At the r2SCAN level, SnTi$_2$N (space group P6$_3$/mmc, no. 194) shows a theoretical density of 6.54 g/cm3, a cohesion energy of 5.51 eV/atom and a density of states at the Fermi level of 0.72 per eV per atom.

According to r2SCAN, NiCo$_4$Sc (space group F$\bar{4}$3m, no. 216) has a computed E$_g$ of 0.0 eV.